Simulation summary

According to G0W0 with spin-orbit coupling, TlAu(NO<sub>2</sub>)<sub>2</sub> in P-1, #2 has a computed bandgap energy of 2.95 eV.
At the PBE level, CaSO3 in P21/m shows a computed bandgap energy of 4.25 eV.
According to HSE06+D3, 2H-tin disulfide has a computed bandgap energy of 2.19 eV. Measurements on it find a band gap of 2.2 eV (CdI2 type, berndtite).
At the HSE06 level, Ag<sub>3</sub>BiS<sub>3</sub> in R3m, #160 shows a computed bandgap energy of 1.93 eV.
At the HSE06 level, indium selenide chloride in P3m1, #156 shows a computed bandgap energy of 2.50 eV.
At the r2SCAN+U level, NaMnFeO<sub>3</sub> in P3m1, #156 shows a computed bandgap energy of 0.37 eV.
According to HSE06, NaCaHoH6 in P-6 (remark: 4f levels left out) has a computed bandgap energy of 4.24 eV.
At the r2SCAN+rVV10 level, sodium hexafluorobismuthate in R-3, #148 shows a computed bandgap energy of 3.85 eV.
According to HSE06, BaLa2S6 in Pmn21 has a computed bandgap energy of 2.09 eV.
At the HSE06 level, KYBe2F8 in I-4m2, no. 119 shows a computed bandgap energy of 10.09 eV.
According to HSE06, bismuth oxide in Pnma, #62 has a computed bandgap energy of 2.83 eV. In the lab, Bi2O3 (P21/c) shows a band gap of 2.8 eV (approximate).
According to HSE06, V<sub>2</sub>MoO<sub>8</sub> in P1, #1 has a computed bandgap energy of 4.17 eV.